BaRuAs in P4/nmm, on the lattice of BaRuP by HSE06 hybrid DFT => N(E) within ~0.2 eV of EF 0.499 states/eV per atom